compound & space group & system & functional & result \\
\hline
HfSnO$_{4}$ & P2$_{1}$2$_{1}$2, orthorhombic & - & r2SCAN+rVV10 & crystallographic density D$_{x}$ 8.37 g/cm3; E$_{coh}$ 6.46 eV/atom \\
Mg$_{4}$SbTe$_{2}$I & I$\bar{4}$2m, tetragonal & - & r2SCAN+rVV10 & formation enthalpy -0.82 eV/atom \\
GaSi$_{4}$Te & R3m, rhombohedral & - & r2SCAN+D4 & E$_{exf}$ 14.6 meV Å⁻²; exfoliation energy without dispersion correction 2.9 meV Å⁻² \\
Zn$_{3}$GaS$_{4}$Cl & I$\bar{4}$, tetragonal & - & r2SCAN+rVV10 & average volume per atom 20.7 Å³/atom \\
Tb$_{2}$CdTe$_{4}$ & Fd$\bar{3}$m, cubic & (210) surface plane & DFT (r2SCAN) & surface energy per unit area 0.52 J m-2 \\
AgInSnSeS$_{3}$ & Ima2, orthorhombic & (112) surface plane & DFT (r2SCAN) & surface energy per unit area 0.41 J m-2 \\
Mg3Be12Sc2N12 & P-31m & - & DFT (r2SCAN) & crystallographic density D$_{x}$ 3.17 g/cm3; decomposition energy ΔE$_{d}$ (compound minus competing phases) 57 meV atom⁻¹; E$_{coh}$ 5.30 eV/atom \\
Li2CuAl4Si2 & I4/mmm & - & DFT (r2SCAN) & crystallographic density D$_{x}$ 2.63 g/cm3; E$_{coh}$ 3.61 eV/atom; N(E$_{F}$) 0.151 per eV per atom \\
NiIr$_{3}$Si$_{2}$ & P$\bar{4}$m2, tetragonal & (113) surface plane, non-spin-polarized & DFT (r2SCAN) & E$_{vac}$ − E$_{F}$ 5.10 eV \\
Y$_{2}$PtTe$_{2}$ & P$\bar{3}$m1, trigonal & - & r2SCAN+rVV10 & average volume per atom 31.5 Å³/atom \\
Fe$_{3}$Ni$_{5}$Si & P4/mmm, tetragonal & (113) surface plane & DFT (r2SCAN) & E$_{vac}$ − E$_{F}$ 4.79 eV \\
Ca$_{26}$GeS$_{27}$ & Fm$\bar{3}$m, cubic & - & DFT (r2SCAN) & calculated E$_{g}$ 2.59 eV \\
Lu3InN4 & P2/c & - & DFT (r2SCAN) & net magnetization 0.00 μ_B/atom \\
VCoNi$_{2}$ & Cmcm, orthorhombic & - & DFT (r2SCAN) & highest magnetic moment on any atom 1.36 μ_B; J$_{s}$ 0.00 T; absolute value of the spin polarization at E$_{F}$ 0.00 % \\
Gd$_{3}$ZnO & Pm$\bar{3}$m, cubic & (111) surface plane & r2SCAN+rVV10 & surface energy per unit area 1.17 J m-2 \\
NiS$_{2}$O$_{7}$ & P2$_{1}$, monoclinic & - & r2SCAN+U & average volume per atom 12.9 Å³/atom \\